According to hybrid DFT (HSE06), Cs2TlMg2Br7 (I4/mmm) has a calculated band-gap energy of 4.50 eV.